crystal, space group, case, functional, remark, result
V3RuO8, Cmmm, "uniaxial strain ∥ [001]: -1.5%, transverse dimensions constant", DFT-PBE, doubtful, D(E) averaged from about 0.4 eV below to about 0.4 eV above EF 0.535 states/eV per atom; spin polarization near the Fermi level 40.14 %; largest local magnetic moment (spin contribution) 0.544 Bohr magnetons; E(ε) − E(0) 2.442 meV/atom; uniaxial stress σ (positive in tension) -4.856 GPa
dinickel silicide, Pnma, -, r2SCAN+rVV10, -, D(E) averaged from about 0.4 eV below to about 0.4 eV above EF 0.400 states/eV per atom
δ3-molybdenum mononitride, -, under biaxial strain of -2% in the (0001) plane, DFT (LDA), -, D(E) averaged from about 0.4 eV below to about 0.4 eV above EF 0.426 states/eV per atom; E(ε) − E(0) 17.49 meV/atom; mean in-plane normal stress in the tension-positive convention -14.13 GPa
Co8NbTa2Ti, R3m, -, PBE+rVV10L, -, D(E) averaged from about 0.4 eV below to about 0.4 eV above EF 1.416 states/eV per atom; spin polarization near the Fermi level -5.23 %; largest local magnetic moment (spin contribution) 0.201 Bohr magnetons
MoZr2NbB8, Pmmm, -, DFT-PBEsol, -, D(E) averaged from about 0.4 eV below to about 0.4 eV above EF 0.293 states/eV per atom
Mo3TaS8, P-6m2, under biaxial strain of -1.5% in the (0001) plane, DFT (LDA), -, D(E) averaged from about 0.4 eV below to about 0.4 eV above EF 0.173 states/eV per atom
Pt3CoSi8, R-3m, -, DFT (LDA), -, D(E) averaged from about 0.4 eV below to about 0.4 eV above EF 0.195 states/eV per atom
PtNiSi2, Pmn21, Pm order with 100% unlike pairs, DFT-PBEsol, -, D(E) averaged from about 0.4 eV below to about 0.4 eV above EF 0.301 states/eV per atom
ReSO6, I4/mmm, 7.5 GPa, PW91, -, D(E) averaged from about 0.4 eV below to about 0.4 eV above EF 0.274 states/eV per atom
Al2Zn3Ge3N8, Cmm2, -, DFT (LDA), -, D(E) averaged from about 0.4 eV below to about 0.4 eV above EF 0.026 states/eV per atom
Pb3HfSn2S9, Cmmm, -, DFT (r2SCAN), doubtful, D(E) averaged from about 0.4 eV below to about 0.4 eV above EF 0.217 states/eV per atom
RuNbN2, P-6, 4.5 GPa, vdW-DF, -, D(E) averaged from about 0.4 eV below to about 0.4 eV above EF 0.612 states/eV per atom